[r²SCAN + a wind-force scattering model] Mo (space group Im-3m), jump of one solute Sb atom into a neighboring Mo vacancy, 2.73 Å jump with fractional vector 0.5, 0.5, 0.5 (remark: this method missed its lab check; its sign is often wrong in transition metals): electron-wind coefficient K, the wind's effective charge times the resistivity (negative if pushed along the electron flow) (current along the jump) = 78 μΩ cm
[LAK + a wind-force scattering model] Rh (space group Fm-3m), impurity-diffusion jump of one antimony atom into a neighboring rhodium vacancy, jump vector (0, 0.5, 0.5) in fractional coordinates, jump length 2.69 Å (remark: the same calculation in r2SCAN missed its lab check; its sign is often wrong in transition metals): electron-wind coefficient K, the wind's effective charge times the resistivity (negative if pushed along the electron flow) (current along the jump) = 80 μΩ cm
[r²SCAN + a wind-force scattering model] Ru (space group P63/mmc), jump of one solute Rh atom into a neighboring Ru vacancy, 2.7 Å jump with fractional vector 1, 1, 0 (remark: this method missed its lab check; the calculated sign isn't robust; its sign is often wrong in transition metals): electron-wind coefficient K, the wind's effective charge times the resistivity (negative if pushed along the electron flow) (current along the jump) = 6 μΩ cm
[PBEsol + a wind-force scattering model] Ir (space group Fm-3m), impurity-diffusion jump of one cobalt atom into a neighboring iridium vacancy, jump vector (0, 0.5, 0.5) in fractional coordinates, jump length 2.72 Å (remark: the same calculation in r2SCAN missed its lab check; the saddle point is unconfirmed; its sign is often wrong in transition metals): electron-wind coefficient K, the wind's effective charge times the resistivity (negative if pushed along the electron flow) (current along the jump) = 29 μΩ cm